First-principles data

Formula  Space group  Method  Shear modulus [GPa]  Young modulus [GPa]
TcTe2O6  I4cm  r²SCAN  36  88
Mo2O5  Cccm  r²SCAN+U  22  55
Ca3La2Fe2Nb2As2N6S  I4/mmm  r²SCAN  60  149
CaSc2O4  Pnma  r²SCAN+rVV10  94  236
Ir2MnGa  Fm-3m  r²SCAN  94  248
Mn2Co4SbAs  P4/mmm  r²SCAN  86  224
Ni2FeNbO6  R3  r²SCAN+U  77  203
BaNi9  P-3  r²SCAN  25  66
ScNb3Fe3CoAl16  P4mm  r²SCAN  89  217
Ti6V9Al  Pm-3m  r²SCAN  72  180
NiRhAl2  P4/mmm  r²SCAN  90  233
Be2Al6O11  P21  r²SCAN  153  377